- bixbyite In2O3 (Ia-3, #206), complex formed by a N atom occupying an O lattice site and an In vacancy, 6-fold O-coordinated In site, mean distance 2.19 Å, total magnetic moment 0 μB for q = +2 and 1 μB for q = +1: DD-r2SCAN + one-dimensional multiphonon theory with HSE06 coupling (remark: it has rearranged away from the named sites; one charge is never the lowest (negative U); the host also self-traps holes; the repulsion is overstated; such values missed their lab check badly, and real capture can be far faster) direct multiphonon capture cross-section at 300 K (hole capture at charge +1) 2.4e-24 cm²
- pristine tungsten (110) substrate, O atom (in CO; bonded to C, and to W of the surface) of the adsorbed product of the step Ni(CO)4 → Ni(CO)3* + CO*, surface coverage 0.88 nm⁻²: r2SCAN ΔSCF on r2SCAN+rVV10 geometries (remark: its lab check passed, but had no case like this; the product may have lower forms) core-level O 1s binding energy (from the Fermi level, calibrated to one measured line) 530.99 eV
- CdTe, Ti interstitial defect: r2SCAN+rVV10 with HSE06 band edges (remark: a lower state may be missing; a charge may not be stable; a further charge may be stable) highest stable charge 3 e
- AlSb (F-43m), recoiling Al atom, bonded to 4 Sb, 144-atom cell at 0 K, kicked along [-1 0.15 0.55], 46° from pointing at a bonded neighbour, on a line that passes 1.2 Å from the Sb atom 5.0 Å ahead, one trajectory after a recoil of 20.6 eV: r2SCAN molecular dynamics distance of the struck atom from its site (at 404.51 fs) 4.83 Å, distance of the struck atom from its site (at 607.51 fs) 5.56 Å, distance of the struck atom from its site (at 911.2 fs) 4.83 Å, distance of the struck atom from its site (at 1369.18 fs) 4.84 Å
- acetylacetone (enol) adsorbed on α-quartz SiO2(10-10) with 7.6 vicinal silanols per nm², molecularly adsorbed at 0.76 per nm²: r2SCAN+rVV10 (remark: this method missed its lab check) adsorption energy (negative if bound) -0.82 eV
- gas-phase ion-pair formation e⁻ + Co(C2Me2)(CO)2(NO) → Co(CO)2(NO)⁻ + MeC≡CMe⁺ + e⁻, C2Me2: 2-butyne: B2GP-PLYP-D3(BJ)//ωB97X-D3(BJ) (remark: not checked against measurements) thermochemical threshold energy at 0 K 8.83 eV
- amorphous HfO2 on amorphous InGaZnO4, O atom (bonded to 1 Si at 1.66 Å, 1 Ga at 1.89 Å and 1 Zn at 1.99 Å; bonded to the added Si; 4.6 Å into the amorphous InGaZnO4 from the interface) at Si on Ga's site with added H (charge +2; 2.6 Å into the amorphous InGaZnO4 from the interface) in a stack: r2SCAN ΔSCF on HSE06 geometries (remark: atoms' shifts narrowly missed their lab check; one small model of the interface; includes a wider rearrangement of the stack) core-level O 1s binding-energy shift (relative to the same atom without the defect) 1.80 eV
- HF adsorbed on the Rh (100) facet: rev-vdW-DF2 (remark: this method missed its lab check) adsorption energy (negative if bound) -0.21 eV
- monoclinic HfO2, complex formed by a N atom occupying an O lattice site and a Ta atom occupying a Hf lattice site, defect charge +1, S = 1/2, O position (3 × Hf, d_avg = 2.08 Å), ~C1 point symmetry: DD-PBE0 on HSE06 geometries (remark: this charge is never the stable one) net spin on all the Hf atoms 0.00 electrons, net spin on all the N atoms 0.83 electrons, net spin on all the O atoms 0.19 electrons, net spin on all the Ta atoms -0.01 electrons
- bare β-Si3N4 (0001) surface, Si atom (in F3Si; bonded to 3 F, and to N of the surface) of reacted SiF4 (split into F3Si (on N and Si) and F (on Si)), surface coverage 0.67 nm⁻²: PBEsol ΔSCF on r2SCAN+rVV10 geometries (remark: not checked against measurements; the surface is metastable, as it has a lower form; other products may be lower) core-level Si 2p3/2 binding-energy shift (relative to Si bonded to 4 F in gaseous SiF4) -1.51 eV
- amorphous ternary oxide containing indium and gallium in a mole ratio of 3 to 1, O atom (bonded to 4 In; 2.77 Å from the defect) at an O vacancy (charge 0; the missing O was bonded to 4 In; nearest metals In at 1.8 Å, In at 2.0 Å, In at 2.4 Å, In at 2.6 Å and In at 3.3 Å): HSE06 on r2SCAN geometries (remark: such values missed their lab check; a learned potential made the glass; it may ionize in a larger cell) quadrupole coupling C_Q of ¹⁷O 3.21 MHz
- transition state of the gas-phase abstraction Sb(N(CH3)2)3 + O → Sb(CH3NCH2)(N(CH3)2)2 + OH, along the triplet reaction coordinate: ωB97X-D3(BJ) magnitude of the imaginary frequency 1072 cm-1, Sb-O distance (additional bond between the two reactants) 1.87 Å, Sb-O Mayer bond order (additional bond between the two reactants) 1.30, total Hirshfeld charge on the first reactant's atoms 0.46 e, net spin population on the first reactant's atoms 1.93
- bare anatase TiO2(101), O atom (bonded to C; one of 4 alike) of intact adsorbed Mo(CO)6, coverage 0.86 per nm²: PBEsol ΔSCF on r2SCAN+rVV10 geometries (remark: its lab check passed, but had no case like this) core-level O 1s binding energy (from the vacuum level of the adsorbate-free surface, calibrated to one measured line) 539.43 eV, core-level O 1s binding-energy shift (relative to the substrate's own line) 3.76 eV
- the aqueous cleavage of the Si-O bond of Si(OH)3-OSiH3 (a cluster model of SiO2) by H3PO4, 2 further explicit waters, etchant at 1 mol/L, associative path: LC-ωPBE-D3(BJ)/SMD//B3LYP-D4 (remark: this method missed its lab check) Gibbs energy of the reactant complex relative to the separated reactants (25 °C) 14.4 kJ/mol, Gibbs energy of the first intermediate relative to the separated reactants (adduct, 25 °C) 35.0 kJ/mol, Gibbs energy of the second transition state relative to the separated reactants (H transfer, 25 °C) 60.0 kJ/mol, Gibbs energy of the third transition state relative to the separated reactants (Si-O breaks, 25 °C) 60.7 kJ/mol, Gibbs energy of the product complex relative to the separated reactants (25 °C) 20.9 kJ/mol
- reaction Cu(hfac)(cod)* → Cu(cyclo[CH2CH2CHCHCH2CHCHCH])(hfac)* + H* on Al-terminated θ-CuAl2(001) precovered with 21.9 Cu per nm², 1.83 nm² cell, cod: 1,5-cyclooctadiene, hfac: hexafluoroacetylacetonate: RPBE//rev-vdW-DF2 (remark: the barrier may be far too high, as the path may not begin at the reactant's lowest pose; counts from the reactant's rearranged layer; the top may be too high, as its layer is in a higher form than the reactant's; the layer is metastable) energy of the transition state relative to the gas-phase reactant 1.20 eV
- 4H-SiC(0001) surface with each topmost Si atom terminated by one H atom, etch step (*C)3Si• + CF4(g) → (*C)3SiF + CF3(g) (the dangling bond taking F from CF4), lateral cell size: 0.98 nm²: transition-state theory on HSE06-D3(BJ)//r2SCAN+rVV10 with a CCSD(T) cluster correction (remark: this method missed its lab check on barriers; on the hexagonally stacked one of this polytype's two terraces; semilocal DFT tends to lower or remove radicals' barriers) log10 of the rate of crossing the barrier in s⁻¹ (from the gas at 1 Torr, per free site, 25 °C) -21.2, log10 of the rate of crossing the barrier in s⁻¹ (from the gas at 1 Torr, per free site, 250 °C) -10.6, log10 of the rate of crossing the barrier in s⁻¹ (from the gas at 1 Torr, per free site, 600 °C) -4.8, log10 of the rate constant of crossing the barrier in s⁻¹ (from the adsorbed state, 25 °C) -12.9